LuHfTaO₆(201) slab (P2₁2₁2₁), against: GaAs | band alignment (HSE06, as a correction to r²SCAN) (remark: about 0.7 eV less on a face of like energy) | limiting energy barrier from GaAs at the lowest-energy facet with the HSE06 hybrid functional 2.19 eV